Simulation summary

[PBEsol on HSE06 geometries] monoclinic ZrO2 (P21/c, monoclinic), Hf–O complex (Hf_Zr–O_i), charge +1, spin 1/2, about C1 symmetry, nucleus: Zr with 8 O at 2.10 to 2.30 Å, 2.19 Å from the atom with the most spin (remark: this charge is never the stable one; the sign means little, as η is near 1): quadrupolar coupling constant of ⁹¹Zr = 33.8 MHz